monoclinic Hf3VO8 [C2/m, monoclinic]
functional: DFT-PBEsol
average distance from Hf to its 6 nearest neighbors: 2.077 Å